## a-InZnO (In:Zn = 1:3), O atom (bonded to 2 In and 2 Zn; 3.21 Å from the defect) at an O vacancy holding one H (charge -1; as H on metal; the missing O was bonded to 1 In and 3 Zn; nearest metals Zn at 1.9 Å, Zn at 2.1 Å, Zn at 2.1 Å, In at 2.2 Å and Zn at 3.1 Å)
LAK on r2SCAN geometries results
remark: such values missed their lab check; a learned potential made the glass; it may ionize in a larger cell; metals trap two of the electrons, and in HSE06 such forms are almost never as stable as charge +1
C_Q (e²qQ/h) of ¹⁷O: 3.01 MHz

## amorphous In-Ga-Zn oxide (In:Ga:Zn = 3:2:1), Ga atom (bonded to 3 O and 1 H; to 4 O without the defect; 1.79 Å from the defect) at an O vacancy holding one H (charge +1; as H on metal; the missing O was bonded to 2 In and 2 Ga; nearest metals Ga at 1.8 Å, Ga at 2.1 Å, In at 2.5 Å, In at 2.6 Å and In at 3.6 Å)
r2SCAN results
remark: not checked against measurements; a learned potential made the glass; without the cell's charged background, about 0.2 eV higher per unit of positive charge; with the core hole its sign may differ
Ga 1s BE shift (initial state only) vs. mean Ga BE of the defect-free film: 0.62 eV
Ga 1s BE shift (initial state only, same atom, defective minus pristine): 0.37 eV

## bare (111)-oriented copper surface, F atom (bonded to Si; one of 3 alike) of intact adsorbed SiF3, adsorbed at an areal density of 1.14/nm²
RPBE ΔSCF on r2SCAN+rVV10 geometries results
remark: its lab check passed, but had no case like this
BE(F 1s) relative to the Fermi edge with single-line experimental calibration: 685.47 eV

## VN (space group P-6m2, no. 187), germanium diffusing by the vacancy mechanism, on the V sublattice, in a pair with one V vacancy
optB86b-vdW on r2SCAN geometries results
remark: not checked against measurements; a structure wasn't relaxed in its final electronic state; activation energies built on it missed their lab check
E_m in the (001) plane: 2.71 eV
upper-bound activation energy for migration in three dimensions: 2.95 eV
energy of the highest solute–vacancy exchange transition state above the lowest-energy solute–vacancy pair: 0.46 eV